Simulation summary

With r2SCAN+rVV10, we obtain for C-doped monoclinic Hf<sub>0.5</sub>Zr<sub>0.5</sub>O<sub>2</sub> (P21/c) with 3.12% of cation sites substituted (relaxed lattice parameters and positions (zero stress), one Zr<sub>16</sub>Hf<sub>15</sub>CO<sub>64</sub> SQS, no configurational averaging) a mean q<sub>B</sub>(C) of 2.39 e, a mean q<sub>B</sub>(Hf) of 2.72 e, a mean q<sub>B</sub>(Zr) of 2.68 e and a mean q<sub>B</sub>(O) of -1.35 e.
Calculations on the antipolar Pbca phase of Hf<sub>0.5</sub>Zr<sub>0.5</sub>O<sub>2</sub> with 12.5% C substitution on the cation sublattice (relaxed lattice parameters and positions (zero stress), one Hf<sub>14</sub>Zr<sub>14</sub>C<sub>4</sub>O<sub>64</sub> SQS, no configurational averaging) with r2SCAN+rVV10 yield a mean q<sub>B</sub>(C) of 2.37 e, a mean q<sub>B</sub>(Hf) of 2.72 e, a mean q<sub>B</sub>(Zr) of 2.67 e and a mean q<sub>B</sub>(O) of -1.33 e.
Calculations on a-Mo<sub>2</sub>C (spin polarization not included) with DFT-r2SCAN (remark: a learned potential made the glass) yield a mean net atomic charge of C from Bader analysis of -1.48 e and a mean net atomic charge of Mo from Bader analysis of 0.74 e.
Calculations on polar orthorhombic (Pca21) ZrO2 with C on 3.12% of the cation sites (stress-free, one quasi-random Zr31CO64 cell) with r2SCAN+rVV10 yield a mean q<sub>B</sub>(C) of 2.36 e, a mean q<sub>B</sub>(Zr) of 2.69 e and a mean q<sub>B</sub>(O) of -1.34 e.